At the r²SCAN+rVV10//rev-vdW-DF2 level, dissociation of adsorbed CH3C(CH2)CH3 into CH3C(CH)CH3* and H* on Al-terminated ZrAl3(110) (D0₂₃ structure) (remark: not checked against measurements) shows a reaction energy at infinite separation of the adsorbed species of -0.05 eV.
According to PBE0-D3(BJ)/SMD//B3LYP-D4, the breaking of the Sc-O bond in a cluster model of Sc2O3, ScCl2(H2O)-OSc(OH)2(H2O), on reaction with HF2⁻ in the aqueous phase (3 extra explicit H2O, [etchant] = 1 M, incoming ligand coordinates to the metal first) (remark: this method missed its lab check; includes the metal's uptake of water; the metal may hold too few waters; forms with a further bridge, which can be much lower, were left out) has a Gibbs free energy of the third intermediate (bond intact, new non-water ligand on the metal) relative to the separated reactants at 25 °C of -108.9 kJ/mol, a ΔG(TS4) vs. separated reactants (Sc–O cleavage, 25 °C) of -92.6 kJ/mol and a Gibbs energy ΔG of the post-reactive complex relative to the reactants at infinite separation (25 °C) of -112.2 kJ/mol.
According to optB88-vdW on rev-vdW-DF2 geometries, an ordered monolayer of the carboxylic acid C12H24O3 (R-COOH → RCOO* + ½ H2, R = 11-hydroxyundecyl) on bare Ni(111) (5.5 molecules per nm², 2 per cell) (remark: not checked against measurements) has a ΔE_rxn per molecule (vs uncoated surface + gas, negative if favourable) of -2.30 eV.
According to r²SCAN-D4//ωB97X-D3(BJ), the gas-phase dissociative ionization e⁻ + CrCp(CO)2(NO) → CrCp(CO)(NO) + CO⁺ + 2 e⁻ (remark: not checked against measurements; the double hybrid and the other functionals disagree) has a thermochemical threshold at 0 K of 15.90 eV.
At the HSE06//r²SCAN+rVV10 level, the removal of one surface atom as GaO(g) on O adsorbed on clean GaAs(110), coverage 2.2 nm⁻² (1.35 nm² supercell) (remark: not checked against measurements; a rebuilt layer, which a real surface needn't reach; an upper bound) shows an E_removal (easiest site found, any ligands from the surface) of 6.11 eV.
At the RPBE + defect scattering theory level, N_i in Al3Pt2 (#164) (after kicking one platinum atom out of its site) (remark: not checked against measurements; less reliable, as a host atom has left its site; spin-orbit coupling would change it) shows a direction-averaged residual resistivity per atomic percent in the dilute limit of 42.3 μΩ cm per at.%.
According to DD-PBE0 on HSE06 geometries, P on Si's site next to P on Si's site in HfSiO4 (I41/amd) (charge +1, spin 1/2, about C1 symmetry, nucleus: Si with 4 O at 1.62 to 1.63 Å, 5.51 Å from the atom with the most spin) (remark: this charge is never the stable one; the isotropic part lacks core polarization) has a ²⁹Si Fermi contact term of -1.71 MHz and an anisotropic HF interaction constant b for ²⁹Si (defined by A∥ = a + 2b) of -0.20 MHz.
At the GGA-PBEsol level, the band of the O-H stretch of weakly hydrogen-bonded OH bonded to In and Si (one mode per cell) at the reacting site before the step In-O-H* + HfCl4 → In-O-HfCl3* + HCl (earlier: InMe3 binds at O-H and loses Me as CH4, then H2O replaces the grafted group's Me with OH, releasing CH4 (twice)) on alpha-cristobalite SiO2 (101) surface carrying 4.9 × 10¹⁴ single silanols/cm² (1.6 nm² surface cell) shows an average bond length for the stretching mode of 1.007 Å.
According to r²SCAN+rVV10, layered hexagonal phase of AlN with zirconium on 6.25% of the cation sites and a compensating cation-vacancy concentration of 2.08% of those sites, constrained to stay flat (lattice-matched in plane to wurtzite (0001), biaxially strained by -3%, one SQS supercell (Al44Zr3N48)) (remark: not checked against measurements) has a ΔE relative to the wurtzite film of 551.0 meV per formula unit.
According to r²SCAN+rVV10, (010) YF3 with one additional YF3 unit (1.66 nm² supercell) has an energy of the slab's highest occupied electronic state, with the vacuum level at zero of -9.33 eV and a lowest unoccupied state of the slab, referenced to the vacuum level of -2.13 eV.
According to harmonic transition-state theory on rev-vdW-DF2, the reaction AlH(CH3)2* + CuCl* → AlH(CH3)2Cl* + Cu* on Al/Cu-terminated θ-CuAl2(101) (remark: this method missed its lab check on barriers; further bonds break past the saddle) has a log10 of the forward rate coefficient in s⁻¹ per surface site at 200 °C, for unit coverages of the reactants of 10.3, a log10 of the forward rate coefficient in s⁻¹ per surface site at 300 °C, for unit coverages of the reactants of 10.7 and a log10 of the forward rate coefficient in s⁻¹ per surface site at 400 °C, for unit coverages of the reactants of 10.9.
According to r²SCAN, an O atom (bonded to 2 In and 2 Zn; 3.58 Å from the defect) at interstitial H (charge -1; as H on metal; nearest metals Zn at 1.6 Å, In at 2.0 Å, Zn at 2.4 Å, Zn at 2.7 Å and Zn at 3.1 Å) in amorphous InZnO_x (In/Zn = 1/1) (remark: such values missed their lab check; a learned potential made the glass; usually not the lowest form at this charge; includes a lasting rearrangement of the glass; the sign means little, as η is near 1) has a ¹⁷O QCC (C_Q) of -2.64 MHz and a quadrupolar asymmetry of 0.92.
At the binary-encounter-Bethe (BEB) theory on G0W0 levels//ωB97X-D3(BJ) level, gaseous PbF (name: lead monofluoride) (remark: not checked against measurements; too low, as an outer core shell is left out) shows a rate coefficient for ionization by electron impact (Maxwell–Boltzmann distribution, k_BT_e = 2 eV) of 7.8e-16 m³/s, a rate coefficient for ionization by electron impact (Maxwell–Boltzmann distribution, k_BT_e = 3 eV) of 3.5e-15 m³/s, a rate coefficient for ionization by electron impact (Maxwell–Boltzmann distribution, k_BT_e = 5 eV) of 1.4e-14 m³/s and a rate coefficient for ionization by electron impact (Maxwell–Boltzmann distribution, k_BT_e = 10 eV) of 5.3e-14 m³/s.
At the transition-state theory with Eckart tunneling on ωB97M-V//ωB97X-D3(BJ) level, the gas-phase oxidative addition Ru(CH2CHCHCH2)(CO)2 + CH4 → RuH(CH2CHCHCH2)(CH3)(CO)2 (remark: this method missed its lab check on rates; may be far slower at low pressure) shows a log10 of the per-collision reaction probability at 100 °C in the high-pressure limit of -12.2, a log10 of the per-collision reaction probability at 200 °C in the high-pressure limit of -10.5, a log10 of the per-collision reaction probability at 300 °C in the high-pressure limit of -9.4 and a log10 of the per-collision reaction probability at 400 °C in the high-pressure limit of -8.6.
At the r²SCAN level, an interfacial Si dangling bond (C₃ back-bonds) at nitrided SiO2 on polar 4H-SiC (0.7 Å into the 4H-SiC from interface 1, the Si face, (0001), of 4H-SiC against nitrided SiO2, total charge 0, reaction: Si• + H2S → Si-SH + H) (remark: one path at one site in one model; the bonds that change differ from those named; the end was held apart, and is no minimum; a doubtful saddle; no saddle lies above both ends; only H's modes are counted; not checked against measurements) shows a ZPE(TS) − ZPE(initial state), H isotope of -0.134 eV, a ZPE(TS) − ZPE(initial state), D isotope of -0.095 eV, a ΔZPE‡_rev (H) of 0.000 eV, a ΔZPE‡_rev (D) of 0.000 eV, a ZPE correction to ΔE_rxn with ordinary hydrogen (protium) of -0.134 eV and a reaction ZPE change, products minus reactants, with D of -0.095 eV.
At the HSE level, interstitial H near the interface of amorphous Al2O3 on ZnO(11-20) (0.8 Å into the ZnO from interface 1, bonded to 1 O at charge +1, bonded to 2 Zn at charge -1) (remark: one site in one model; one charge is only metastable; not converged with the cell's size; its depth differs with its charge; this method missed its lab check) shows a Fermi level position above the ZnO VBM where the stable charge state changes between +1 and 0 of 5.13 eV, a depth of the (+1/0) level below the ZnO conduction band minimum of -2.61 eV, a defect level (+1/0) above E_V of a-Al2O3 of 4.86 eV, an E_C − E_t (+1/0, a-Al2O3) of 0.58 eV, a Fermi level position above the ZnO VBM where the stable charge state changes between +1 and -1 of 3.25 eV and a depth of the (+1/-1) level below the ZnO conduction band minimum of -0.73 eV.
According to DD-r²SCAN + one-dimensional multiphonon theory with HSE06 coupling, a vacancy of Te in zinc-blende CdTe (F-43m) (net spin 1 μB at charge +1 and 0 μB at charge 0) (remark: one charge is never the lowest (negative U); one vibration describes it poorly; near or past the s-wave limit, so it only shows fast capture; such values missed their lab check badly, and real capture can be far faster) has an electron capture cross section by direct multiphonon emission at 300 K for the defect in charge state +1 of 1e-12 cm².
According to PBEsol + non-self-consistent spin-orbit coupling on rescaled r²SCAN geometries, a self-supporting film (orientation (112), thickness 1.13 nm) of niobium monoarsenide (#109) (asymmetric slab of 10 atomic layers, ordered H adlayer of 3.2 atoms/nm² on the Nb-terminated top surface, T = 300 K, transport along [1-10]) (remark: not checked against measurements; functionals differ widely on its moments) has a width-normalised Sharvin conductance G_Sh/W of 2.85 G₀/nm, a specific ballistic conductance G_b/A of 0.197 ×10¹⁵ S/m², a ballistic G/A as a fraction of the bulk value of 3.77 and a CRTA conductivity divided by the bulk value at identical τ of 1.45.
According to r²SCAN on HSE06 geometries, Cr_Ge in alpha-germanium (at the measured lattice, charge 0, spin 1, about Td symmetry, nucleus: Cr with 4 Ge at 2.47 to 2.48 Å, part of the defect and with the most spin) (remark: transition-metal guests' couplings missed their lab check; may be spin-contaminated; the orbital term is left out, and may be large; in a test radical the isotropic part was over 25% off the all-electron value) has a ⁵³Cr isotropic hyperfine parameter a of -10.1 MHz and a b(⁵³Cr) (hyperfine convention A∥ = a_iso + 2b) of 0.00 MHz.
According to B3LYP-D4/C-PCM, the third transition state in the aqueous cleavage of the Si-C bond of SiF3-CH2F (a cluster model of a low-k film, as made or after a plasma) by F⁻ (3 further explicit waters, etchant at 1 mol/L, associative path; at this point: Si-C breaks and H transfer) has a length of the Si–C bond to the leaving group of 2.325 Å and a magnitude of the imaginary frequency ν‡ of 1544 cm-1.
At the TASK level, Ga-on-Al substitution close to the Al2O3/Al0.25Ga0.75N(0001) heterointerface (1.7 Å into amorphous Al2O3 from interface 1 (Ga face, (0001), of Al0.25Ga0.75N), site bonded to 5 O) (remark: one site in one model; a metastable level in HSE06; the same calculation in HSE06 missed its lab check) shows a Fermi level position above the Al0.25Ga0.75N VBM where the stable charge state changes between -1 and -2 of 3.33 eV.
At the CCSD(T) with a fixed core hole on r²SCAN+rVV10 geometries level, an O atom (bonded to C) of gaseous acetaldehyde (MeCHO) (in the isolated-molecule limit) shows a ΔBE(O 1s) vs. gas-phase H2O (reference O bonded to 2 H) of -1.22 eV.
At the HSE level, the Zr_Hf–N_O pair in monoclinic hafnium dioxide (#14) (charge 0, spin 1/2, on the O site with 3 Hf at a mean 2.08 Å, about C1 symmetry, nucleus: O with 1 Zr at 2.04 Å and 2 Hf at 2.05 to 2.15 Å, 2.79 Å from the atom with the most spin) (remark: this charge is never the stable one) shows a ¹⁷O A_iso of -11.4 MHz, an A_dip(¹⁷O) (A∥ = A_iso + 2A_dip) of -5.46 MHz, a net spin within the atom's Voronoi cell of 0.032 electrons, a PAW-sphere s spin population of the atom of 0.002 electrons and a local p-channel spin population (PAW-sphere projection) of 0.027 electrons.
According to GGA-PBEsol, the band of the antisymmetric Mo-C stretch of C bonded to three Mo, O and W (the highest in wavenumber of 3 such; one mode per cell) at the reacting site after the step W(CO)6 → W(CO)5* + CO* on Mo(110) (clean) (1.1 nm² surface cell) (remark: not checked against measurements; the product may have lower forms) has a per-cell infrared absorption intensity for light polarized normal to the surface of 0.3 km/mol.